Formula; Space group; Method; Formation energy [eV/atom]
SnSiO4; C2221; DFT-LDA; -2.22